Computed values

According to MACE-MPA-0 (machine-learned potential), the Au6Ag5Ge(010) surface (space group C2/m, No. 12) (t_film = 4.3 Å) has a surface energy of 0.84 J/m².

At the rMS-RPBEl level, a Si atom occupying an Al lattice site (Si_Al) in D0c Pt3Al (on 1 of 8 sublattice sites) (remark: doubtful: it includes the strain energy of another functional's geometry) shows a substitution energy of 1.08 eV.

According to r2SCAN, ordered Sn0.5Si0.375Ge0.125 (space group P3m1, No. 156) has a hole mass (harmonic mean over directions) of 0.083 m_e and an energy of mixing from SnGe and SnSi in the P63/mmc structure of 2.930 meV/atom.

According to PBEsol+D3(BJ), the diamond cubic Sn(311) surface (hydrogen-terminated film, 5.9 Å thick) has an ionization potential of 5.02 eV.

At the HSE06 level, a neutral As antisite on the Ga site (As_Ga) (site 2 of 3) in In4Ga3PAs6 (space group P1, No. 1) (28-atom supercell) shows a theoretical widest gap near the Fermi level of 0.344 eV and a theoretical gap between filled and empty levels of 0.344 eV.

At the HSE06 level, the VRh3(0001) surface (space group P6_3/mmc, No. 194) (t_film = 12.8 Å) shows a work function of 5.12 eV.

According to PBEsol, Al5AsTe3Se (space group Imm2) has a theoretical band gap of 0.00 eV.

According to r2SCAN+D3(BJ)-ATM, a sheet of HfPt2S6 (space group R-3, No. 148) (2 layers thick) has a cleavage energy of 0.27 J/m².

According to N12, an In atom occupying a Cd lattice site (In_Cd) (site 1 of 8) in ordered CdS0.75Se0.25 (space group R3m, No. 160) (on 1 of 24 sublattice sites) has a theoretical gap between filled and empty levels of 0.000 eV.

According to HSE12s+SOC, the Ba2MgF6(100) surface (space group I4/mmm, No. 139) (t_film = 4.0 Å) has a theoretical smallest direct gap of 8.706 eV.

At the PET-OMat-S (machine-learned potential) level, the RuCo2Ni2Al5(010) surface (space group Amm2, No. 38) (t_film = 8.0 Å) shows a surface energy of 1.91 J/m².

According to HSE06, a S atom occupying a B lattice site (S_B) in Ti4BN2 (space group Cmcm, No. 63) (on 1 of 6 sublattice sites) has a density of states within about 0.4 eV of the Fermi level of 0.285 states/eV per atom.

According to PBEsol, Sc2TiRu3Si3 (space group Amm2, No. 38) (remark: without LO-TO splitting) has a highest zone-center phonon frequency of 432 cm⁻¹.

According to r2SCAN, Sb substituting for Pt in PtTe2 (space group P-3m1) (1 in 9) has a lattice constant a of 4.047 Å, a lattice constant c of 5.729 Å, a mean distance from the doped site to its 6 nearest neighbours of 2.921 Å and a change in volume per atom of 3.577 %.

According to BEEF-vdW, a Ni atom occupying a Cu lattice site (Ni_Cu) in Hf4CuZn (space group P4/mmm, No. 123) (on 1 of 4 sublattice sites) has a density of states within about 0.4 eV of the Fermi level of 0.685 states/eV per atom.

At the HSE06 level, a neutral Se vacancy (V_Se) (site 8 of 8) in ordered Cd0.875Zn0.125Se (space group Cm, No. 8) (32-atom supercell) shows a theoretical widest gap near the Fermi level of 1.840 eV and a theoretical gap between filled and empty levels of 1.840 eV.

At the EAM (force field) level, the (001) surface of TaPt2 (space group Pnma) (8.5 Å film) shows a surface energy of 2.22 J/m².

According to r2SCAN, a Sc atom occupying a Ba lattice site (Sc_Ba) (12-fold site) in Ba3SrNb2O9 (space group P-3m1, No. 164) (on 1 of 9 sublattice sites) (remark: doubtful: the cell's symmetry or starting geometry may have kept it from a lower structure) has a substitution energy of 2.56 eV.

According to r2SCAN+rVV10, a Ta atom occupying a La lattice site (Ta_La) (site 1 of 2) in bixbyite La2O3 (on 1 of 16 sublattice sites) has a net spin moment of the cell of 1.926 μB and a largest spin moment on one atom of 0.039 μB.

According to DD-r2SCANH, a S atom occupying a Te lattice site (S_Te) in Fr2CdTe2 (space group Ibam, No. 72) (on 1 of 12 sublattice sites) has a theoretical widest gap near the Fermi level of 3.023 eV and a theoretical gap between filled and empty levels of 3.023 eV.

According to r2SCAN+D3(BJ), a Ga atom occupying a Ge lattice site (Ga_Ge) (site 2 of 3) in Ca5Ge3O11 (space group P-1, No. 2) (on 1 of 6 sublattice sites) has a theoretical widest gap near the Fermi level of 3.267 eV and a theoretical gap between filled and empty levels of 0.702 eV.

At the WC level, a neutral Ta vacancy (V_Ta) in Ta4AlSi (space group P4/mcc, No. 124) (supercell size: 24 atoms, reference: pure elements) (remark: doubtful: it includes the strain energy of another functional's geometry) shows a formation energy of 3.40 eV.

According to BEEF-vdW, Sc2In2Al2GaN7 (space group Cm, No. 8) (remark: doubtful: it includes the strain energy of another functional's geometry) has an energy of mixing from Sc2In2Ga3N7 and Sc2In2Al3N7 in the Cm structure of 1.802 meV/atom.

At the SOGGA level, the Ti5V3C2N2(010) surface (space group Cm, No. 8) (t_film = 10.2 Å) (remark: doubtful: differences from other cells or methods may come from unequal k-meshes, smearings or other settings) shows a largest spin moment on one atom of 1.313 μB.